First-principles data

DFT-PBEsol run on ordered Hg2NI0.5Cl0.5 in P63/mmc finished: formation energy = 0.12 eV/atom